compound  space group  functional  cell efficiency under the lamp [%]  fill factor under the lamp [%]  short-circuit current per watt under the lamp [mA/W]  open-circuit voltage under the lamp [V]
CdAlAsSe  R3m  a photovoltaic cell's simulation (drift-diffusion, with HSE06's gap and AMSET on r2SCAN's bands)  26.59  79  365  0.93
CuGa2AsTe2  I-4m2  a photovoltaic cell's simulation (drift-diffusion, with HSE06's gap and AMSET on r2SCAN's bands)  1.84  39  455  0.10